With r2SCAN, we obtain for TlBi12O20 (I23) a calculated energy gap of 0.00 eV. With r2SCAN, we obtain for HfTa3PbB4 (Immm) a calculated density of 13.16 g/cc, an E_hull (compound itself excluded from the hull) of 48 meV/atom, a cohesive energy of the solid of 7.17 eV per atom and a Fermi-level density of states of 0.22 per eV per atom. With r2SCAN, we obtain for a (001)-oriented ZrVN surface (P4/nmm) an E_surf of 1.46 J/m2. With r²SCAN+rVV10, we obtain for Sc2CI2 (P-3c1) an E_form of -1.10 eV per atom.